Calculated properties

Crystal  Method  Remark  Result
a-AlSiPBO$_x$ (Al:Si:P:B = 61:16:12:11)  r²SCAN+rVV10  a learned potential made the glass  density 2.778 g/cm3; tensile modulus 99.985 GPa; mean coordination of the cations 4.240; mean bond length ⟨d⟩ 1.711 angstrom; formation energy per atom (E$_{form}$) -2.979 eV per atom
amorphous Al74Si21Sc5 oxynitride with 14% N  r²SCAN+rVV10  a learned potential made the glass  density 3.042 g/cm3; tensile modulus 149.663 GPa; mean coordination of the cations 4.450; mean bond length ⟨d⟩ 1.814 angstrom; formation energy per atom (E$_{form}$) -2.885 eV per atom
amorphous Si72Y28 oxynitride with 10% N  r²SCAN+rVV10  a learned potential made the glass  density 3.340 g/cm3; tensile modulus 91.609 GPa; mean coordination of the cations 4.698; mean bond length ⟨d⟩ 1.913 angstrom; formation energy per atom (E$_{form}$) -2.996 eV per atom
amorphous Ga52In35W13 oxide  r²SCAN+rVV10  a learned potential made the glass  density 6.152 g/cm3; tensile modulus 99.835 GPa; mean coordination of the cations 5.032; mean bond length ⟨d⟩ 1.983 angstrom; formation energy per atom (E$_{form}$) -1.979 eV per atom
amorphous tantalum niobium oxide (Ta$_{0.9}$Nb$_{0.1}$O$_{2.5}$)  r²SCAN+rVV10  a learned potential made the glass  density 7.149 g/cm3; tensile modulus 92.620 GPa; mean coordination of the cations 5.655; mean bond length ⟨d⟩ 1.959 angstrom; formation energy per atom (E$_{form}$) -3.008 eV per atom
amorphous Al54Y32Sr14 oxynitride with 12% N  r²SCAN+rVV10  a learned potential made the glass  density 4.06 g/cm3
W–Co–Al–Si amorphous alloy (60 at.% W, 14 at.% Co, 8 at.% Al and 18 at.% Si)  r2SCAN  a learned potential made the glass  density 14.319 g/cm3; average coordination number 12.483; mean bond length ⟨d⟩ 2.757 angstrom; formation energy per atom (E$_{form}$) 0.126 eV per atom
a-Al-Hf-Si-O-N (cation ratio Al:Hf:Si = 56:33:11, N/(N+O) = 0.5)  r²SCAN+rVV10  a learned potential made the glass  density 5.69 g/cm3
a-Ge–Sb–Te–Se (22 at.% Ge, 20 at.% Sb, 33 at.% Te and 25 at.% Se)  r²SCAN+rVV10  a learned potential made the glass  density 5.337 g/cm3; tensile modulus 21.059 GPa; average coordination number 2.693; mean bond length ⟨d⟩ 2.688 angstrom; formation energy per atom (E$_{form}$) -0.060 eV per atom
a-InZnWO$_x$ (In:Zn:W = 69:21:10)  r²SCAN+rVV10  a learned potential made the glass  density 6.691 g/cm3; tensile modulus 88.800 GPa; mean coordination of the cations 5.311; mean bond length ⟨d⟩ 2.099 angstrom; formation energy per atom (E$_{form}$) -1.805 eV per atom
a-Hf-Al-O-N (cation ratio Hf:Al = 54:46, N/(N+O) = 0.44)  r²SCAN+rVV10  a learned potential made the glass  density 7.351 g/cm3; tensile modulus 166.352 GPa; mean coordination of the cations 5.150; mean bond length ⟨d⟩ 2.021 angstrom; formation energy per atom (E$_{form}$) -2.578 eV per atom
Fe–B–P amorphous alloy (77 at.% Fe, 14 at.% B and 9 at.% P)  r2SCAN  a learned potential made the glass  density 7.153 g/cm3; average coordination number 11.985; mean bond length ⟨d⟩ 2.489 angstrom; formation energy per atom (E$_{form}$) -0.038 eV per atom